{"compound": "gaseous Ge(tBu)Cl3", "method": "PBE0-D3(BJ)", "dipole moment [D]": 3.42, "ε_HOMO [eV]": -8.45, "theoretical HOMO-LUMO energy gap [eV]": 7.13, "E_ZPE [kJ/mol]": 330.8, "standard molar entropy at 298 K [J/(mol K)]": 439, "harmonic wavenumber of the strongest infrared band [cm⁻¹]": 428}
{"compound": "gaseous CH2=C=CH2", "system": "name: allene", "method": "ωB97M-V without VV10//ωB97X-D3(BJ)", "dipole moment [D]": 0.00, "mean static electronic polarisability [Å^3]": 6.09}
{"compound": "gaseous WBr5", "system": "name: tungsten pentabromide", "method": "ωB97M-V without VV10//ωB97X-D3(BJ)", "dipole moment [D]": 1.09}
{"compound": "gaseous CoF2(NH2)", "system": "name: amidodifluorocobalt", "method": "ωB97M-V without VV10//ωB97X-D3(BJ)", "dipole moment [D]": 3.72}
{"compound": "gaseous GeI4", "method": "PBE0-D3(BJ)", "dipole moment [D]": 0.00, "ε_HOMO [eV]": -7.80, "theoretical HOMO-LUMO energy gap [eV]": 4.25, "E_ZPE [kJ/mol]": 7.8, "standard molar entropy at 298 K [J/(mol K)]": 414, "harmonic wavenumber of the strongest infrared band [cm⁻¹]": 268}
{"compound": "gaseous [V(OMe)4]2", "method": "PBE0-D3(BJ)", "remark": "a ground state's spin is unsure", "dipole moment [D]": 0.01, "ε_HOMO [eV]": -6.54, "theoretical HOMO-LUMO energy gap [eV]": 4.56, "E_ZPE [kJ/mol]": 890.2, "standard molar entropy at 298 K [J/(mol K)]": 773, "harmonic wavenumber of the strongest infrared band [cm⁻¹]": 1134}
{"compound": "gaseous Ru(EtCp)2", "method": "ωB97X-D3(BJ)", "dipole moment [D]": 0.20}
{"compound": "gaseous Mo(iBu)Cl5", "method": "PBE0-D3(BJ)", "dipole moment [D]": 4.96, "ε_HOMO [eV]": -7.66, "theoretical HOMO-LUMO energy gap [eV]": 2.77, "E_ZPE [kJ/mol]": 337.6, "standard molar entropy at 298 K [J/(mol K)]": 505, "harmonic wavenumber of the strongest infrared band [cm⁻¹]": 396}